{"compound": "AlN", "system": "substitutional boron on the aluminum site neighboring substitutional beryllium on the aluminum site, charge 0, spin 1/2, about C1 symmetry, nucleus: Al with 4 N at 1.86 to 1.96 Å, 1.96 Å from the atom with the most spin", "method": "hybrid DFT (HSE06)", "remark": "the isotropic part lacks core polarization", "principal ²⁷Al hyperfine value (smallest in size) [MHz]": -21.8, "principal ²⁷Al hyperfine value (middle in size) [MHz]": -24.5, "principal ²⁷Al hyperfine value (largest in size) [MHz]": -25.2}
{"compound": "θ-Al2O3", "space_group": "C2/m, #12", "system": "substitutional magnesium on the aluminum site neighboring substitutional magnesium on the aluminum site, charge +1, spin 3/2, on the Al site with 4 O at a mean 1.77 Å and the Al site with 6 O at a mean 1.93 Å, about C1 symmetry, nucleus: Al with 6 O at 1.88 to 1.93 Å, 1.88 Å from the atom with the most spin", "method": "hybrid DFT (HSE06)", "remark": "the isotropic part lacks core polarization", "principal ²⁷Al hyperfine value (smallest in size) [MHz]": -5.90, "principal ²⁷Al hyperfine value (middle in size) [MHz]": -7.11, "principal ²⁷Al hyperfine value (largest in size) [MHz]": -7.39}